First-principles data

AM05 gives Au$_{2}$Ba$_{4}$CuZn in Cm (remark: doubtful: it includes the strain energy of another functional's geometry) an E$_{form}$ of -0.3 eV/atom.
HSE06 gives NiAgIn2 in Imm2 (remark: doubtful: it includes the strain energy of another functional's geometry) an E$_{form}$ of -0.1 eV/atom.
vdW-DF predicts that CN$_{3}$Nb$_{3}$W in P3m1 (remark: doubtful: it includes the strain energy of another functional's geometry) has an E$_{form}$ of -1.0 eV/atom.
r2SCAN predicts that PtV$_{11}$ in Immm has an E$_{form}$ of -0.2 eV/atom.
LDA predicts that Al$_{3}$RhRu$_{2}$ in P4/mmm (remark: doubtful: it includes the strain energy of another functional's geometry) has an E$_{form}$ of -0.8 eV/atom.
r2SCAN+rVV10 gives Co$_{6}$IrNi$_{2}$Pt in Pm an E$_{form}$ of 0.0 eV/atom.
r2SCAN+SOC predicts that AlGaTi in I4$_{1}$/amd has an E$_{form}$ of -0.5 eV/atom.
PBEsol gives Ag$_{4}$ScY in Cmmm an E$_{form}$ of -0.3 eV/atom.
optB86b-vdW predicts that FeMn$_{3}$ in P6$_{3}$/mmc (remark: doubtful: it includes the strain energy of another functional's geometry) has an E$_{form}$ of 0.0 eV/atom.
SCAN+rVV10 predicts that Ir$_{2}$Ti in Cmmm (remark: doubtful: it includes the strain energy of another functional's geometry) has an E$_{form}$ of -0.9 eV/atom.
HSE06+D3(BJ) gives S$_{4}$SnV in Pmn2$_{1}$ (remark: doubtful: it includes the strain energy of another functional's geometry) an E$_{form}$ of -0.8 eV/atom.
SevenNet-0 (machine-learned potential) gives Ta2NbRu in Fm-3m an E$_{form}$ of -0.2 eV/atom.
WC predicts that NbW$_{3}$ in Fm$\bar{3}$m (remark: doubtful: it includes the strain energy of another functional's geometry) has an E$_{form}$ of -0.1 eV/atom.
MACE-MPA-0 (machine-learned potential) gives Sr2RhZn in R3m an E$_{form}$ of -0.4 eV/atom.
r2SCAN predicts that CHf$_{2}$Si in P6$_{3}$/mmc has an E$_{form}$ of -0.9 eV/atom.
MACE-MPA-0 (machine-learned potential) gives Au$_{4}$La$_{2}$Ni$_{3}$ in Fmmm an E$_{form}$ of -0.5 eV/atom.
rev-vdW-DF2 gives O$_{8}$Pb$_{3}$Sr$_{5}$ in Imm2 an E$_{form}$ of -2.3 eV/atom.
HSE06 gives H$_{2}$HfTe in R3m an E$_{form}$ of -0.6 eV/atom.
PBEsol gives chalcopyrite As$_{2}$CdSi an E$_{form}$ of -0.1 eV/atom. In experiments on it, the formation enthalpy is -74.5 kJ/mol, or -0.193 eV/atom.
rev-vdW-DF2 gives Ta4Mo3 in R3m (remark: doubtful: it includes the strain energy of another functional's geometry) an E$_{form}$ of -0.1 eV/atom.
MACE-MPA-0 (machine-learned potential) predicts that Cr$_{3}$PtZr$_{8}$ in C222 has an E$_{form}$ of -0.1 eV/atom.
HSE06 predicts that ordered In$_{0.75}$Ga$_{0.25}$P in Pm$\bar{3}$m has an E$_{form}$ of 0.0 eV/atom.
rSCAN predicts that cubic GeMg$_{2}$ (remark: doubtful: it includes the strain energy of another functional's geometry) has an E$_{form}$ of -0.4 eV/atom. Measurements on it find a formation enthalpy of -115.2 kJ/mol (cubic, 298 K).
SOGGA gives BaSr$_{2}$Zn in P4/mmm (remark: doubtful: it includes the strain energy of another functional's geometry) an E$_{form}$ of 0.0 eV/atom.
PET-OMAD-S+D3(BJ) (machine-learned potential) predicts that Al$_{2}$GaPSb$_{2}$ in Cm has an E$_{form}$ of -0.2 eV/atom.
HSE06 predicts that MgCd3Cu6Ga2 in P3m1 (remark: doubtful: it includes the strain energy of another functional's geometry) has an E$_{form}$ of -0.2 eV/atom.
MACE-MPA-0 (machine-learned potential) predicts that Mo$_{4}$SnV in Cmmm has an E$_{form}$ of 0.1 eV/atom.
optPBE-vdW predicts that AsLa$_{8}$P$_{3}$Se$_{4}$ in C2 (remark: doubtful: it includes the strain energy of another functional's geometry) has an E$_{form}$ of -1.9 eV/atom.
HSE06 gives Cs$_{3}$FH$_{2}$ in Immm an E$_{form}$ of -1.0 eV/atom.
PBEsol predicts that Cu$_{5}$Pd$_{2}$Rh in I4/mmm has an E$_{form}$ of 0.0 eV/atom.
rVV10 gives ordered PbSnSe$_{1.5}$Te$_{0.5}$ in Amm2 an E$_{form}$ of -0.4 eV/atom.
r2SCAN predicts that CdK$_{3}$P$_{2}$Rb in R3m has an E$_{form}$ of -0.5 eV/atom.